RbAs₄O₆Br (F-43m) / r2SCAN+rVV10 / density 3.85 g/cm³ / energy above competing phases 156 meV/atom / cohesive energy 3.93 eV/atom
TaPt₃ (Pm-3m) / r2SCAN / density 20.32 g/cm³ / cohesive energy 6.82 eV/atom / states at Fermi level 1.307 per eV per atom
LiCeNF₂ (Cmcm) / r2SCAN+rVV10 / density 5.37 g/cm³ / energy above competing phases 58 meV/atom / cohesive energy 5.46 eV/atom
Li2MgSnTe4 (Pc) / r2SCAN+rVV10 / density 4.26 g/cm³ / cohesive energy 3.08 eV/atom
LiSnF₃ (P4mm) / r2SCAN / density 4.77 g/cm³ / energy above competing phases 48 meV/atom / cohesive energy 4.13 eV/atom
Pt₃Hg₂Pb (P6/mmm) / r2SCAN / density 15.46 g/cm³ / cohesive energy 3.63 eV/atom / states at Fermi level 0.264 per eV per atom
Sr₂CuWO₆ (I4/m) / r2SCAN / density 6.94 g/cm³
CaLa3Zn4Te2 (R-3m) / r2SCAN / density 5.88 g/cm³ / energy above competing phases 26 meV/atom / cohesive energy 3.40 eV/atom / states at Fermi level 0.37 per eV per atom
Sr₂IrN₂ (I4/mmm) / r2SCAN / density 6.88 g/cm³ / cohesive energy 4.77 eV/atom / states at Fermi level 0.473 per eV per atom
CsNaZrTe3 (Cmcm) / r2SCAN / density 4.85 g/cm³ / energy above competing phases 130 meV/atom / cohesive energy 3.46 eV/atom
Li₃Ba (P-3m1) / r2SCAN / density 1.94 g/cm³ / energy above competing phases 28 meV/atom / cohesive energy 1.67 eV/atom / states at Fermi level 0.58 per eV per atom
CuGaGeTe₄ (I-4) / r2SCAN+rVV10 / density 5.87 g/cm³ / cohesive energy 3.24 eV/atom
Ca₂RhH₇ (R-3m) / r2SCAN / density 2.27 g/cm³ / cohesive energy 3.16 eV/atom
GaPH2Cl2 (Imm2) / r2SCAN+D4 / density 2.42 g/cm³ / energy above competing phases -39 meV/atom
La2BeN2 (I4/mmm) / r2SCAN+rVV10 / density 6.43 g/cm³ / cohesive energy 5.65 eV/atom / states at Fermi level 0.428 per eV per atom
beta-MgCl₂ (P-3m1) / r2SCAN+rVV10 / density 2.39 g/cm³ / energy above competing phases -1445 meV/atom / cohesive energy 3.71 eV/atom [expt.: MgCl2 (R-3m): cohesive energy 245.69 kcal/mol (single crystal, 0 K); MgCl2 (chloromagnesite, R-3m): density 2.333 g/cm³ (298 K, X-ray diffraction)]
K₂NiH₂ (Fdd2) / r2SCAN / density 2.08 g/cm³ / energy above competing phases 251 meV/atom / cohesive energy 2.19 eV/atom
RbCdVSe₄ (I-4) / r2SCAN+rVV10 / density 4.57 g/cm³ / energy above competing phases 62 meV/atom / cohesive energy 3.43 eV/atom
PbBiO₂Cl (I4mm) / r2SCAN+rVV10 / density 8.41 g/cm³ / energy above competing phases 9 meV/atom / cohesive energy 4.02 eV/atom [expt.: PbBiO2Cl (perite, Cmcm): density 8.16 g/cm³]
Na₃TbTl₄ (I-4m2) / r2SCAN / density 8.29 g/cm³ / energy above competing phases -7 meV/atom / states at Fermi level 0.39 per eV per atom
Bi2ClF5 (Cm) / optB86b-vdW / density 6.90 g/cm³
NbNiGe (Pnma) / r2SCAN / density 8.78 g/cm³ / energy above competing phases -99 meV/atom / cohesive energy 5.52 eV/atom / states at Fermi level 0.55 per eV per atom
BaAlSn (P3m1) / r2SCAN / density 4.81 g/cm³ / energy above competing phases 14 meV/atom / cohesive energy 3.53 eV/atom / states at Fermi level 0.44 per eV per atom
LaCuSb₂ (P4/nmm) / r2SCAN+rVV10 / density 7.49 g/cm³ / energy above competing phases -14 meV/atom / cohesive energy 4.33 eV/atom / states at Fermi level 0.36 per eV per atom